Calculated properties

AlN:Sn (P6₃mc) with [Sn] = 6.7×10²⁰ cm⁻³ (1.39% of Al sites), periodic array of neutral dopants, at the undoped r2SCAN lattice; r2SCAN (remark: not checked against measurements); mean stress-free linear lattice strain: 0.263 %; lattice strain Δc/c₀ at zero stress: 0.385 %; stress-free strain perpendicular to c: 0.203 %; dopant lattice expansion coefficient β = (Δa/a)/N: 3.95 Å^3; calculated strain-only band gap change ΔE_g on doping: -0.063 eV
anatase TiO2 (I41/amd) with Zr on 1.56% of the Ti sites (4.6×10²⁰ cm⁻³), periodic array of neutral dopants, at the undoped r2SCAN lattice; r2SCAN (remark: not checked against measurements); mean stress-free linear lattice strain: 0.133 %; lattice strain Δc/c₀ at zero stress: 0.227 %; stress-free strain perpendicular to c: 0.086 %; dopant lattice expansion coefficient β = (Δa/a)/N: 2.91 Å^3; calculated strain-only band gap change ΔE_g on doping: 0.001 eV
heavily vanadium-doped SiGe (F-43m, 1.5×10²¹ dopant atoms/cm³ on 6.25% of the silicon sites), ordered alloy, periodic array of neutral dopants, at the undoped r2SCAN lattice; r2SCAN (remark: not checked against measurements); mean stress-free linear lattice strain: 0.315 %; dopant lattice expansion coefficient β = (Δa/a)/N: 2.15 Å^3; calculated strain-only band gap change ΔE_g on doping: 0.015 eV